Computed values

Q: What does r2SCAN give for ZnOsWMg (space group #216)?
A: The shear modulus is 73 GPa and the Young's modulus is 197 GPa.

Q: What does r2SCAN give for KHf2Sb2O (space group P4/mbm)?
A: The magnetic moment is 0.00 μB/atom.

Task: estimate the HSE06 result for V$_3$Ca$_5$O$_{13}$ (space group #176).
Answer: calculated band gap 3.48 eV

Q: What does r2SCAN give for Al$_7$ZnOs$_5$ (space group #107)?
A: The density is 11.22 g/cm³, the energy above competing phases is 71 meV/atom, the cohesive energy is 5.62 eV/atom and the states at Fermi level is 0.30 per eV per atom.

Task: estimate the HSEsol result for NbCa$_2$Rb$_3$O$_6$ (space group #12).
Answer: magnetic moment 0.00 μB/atom

Task: estimate the r2SCAN result for Al$_3$Au$_4$RuCo (space group #63).
Answer: volume 14.8 Å³/atom

Task: estimate the r2SCAN result for the (100) surface plane of Ni$_4$MgNd (space group #216).
Answer: work function 3.94 eV

Task: estimate the r2SCAN result for Ca3B2N4 (space group Pm-3m).
Answer: bulk modulus 89 GPa

Q: What does r2SCAN+rVV10 give for the (100) surface plane of Bi$_3$Sr$_5$O (space group #140)?
A: The surface energy is 0.61 J/m2.

Q: What does r2SCAN give for the (130) surface of Al2Se3 (space group Cc)?
A: The surface energy is 0.49 J/m2.

Q: What does r2SCAN give for TiHfMg$_2$N$_4$ (space group #119)?
A: The density is 6.58 g/cm³ and the cohesive energy is 5.79 eV/atom.

Task: estimate the r2SCAN result for Pd$_5$ZrSi (space group #123).
Answer: formation energy -0.79 eV/atom

Q: What does r2SCAN+rVV10 give for Hf$_2$KAs$_3$ (space group #164)?
A: The calculated band gap is 0.00 eV.

Task: estimate the HSE06 result for Y$_2$O$_4$ (space group #12).
Answer: calculated band gap 5.80 eV

Q: What does r2SCAN give for Ni$_{23}$Ge$_6$Se$_4$ (space group #21)?
A: The density is 8.44 g/cm³, the energy above competing phases is 18 meV/atom, the cohesive energy is 4.51 eV/atom and the states at Fermi level is 0.39 per eV per atom.

Q: What does r2SCAN give for D019 PtCo$_3$?
A: The largest atomic moment is 2.04 μB, the magnetisation is 1.47 T, the size of the spin polarisation at Fermi level is 43 % and the lead of parallel spins over the best other order is 98 meV per magnetic atom.
Measurements on it find a saturation magnetisation of 1.382 T (hexagonal).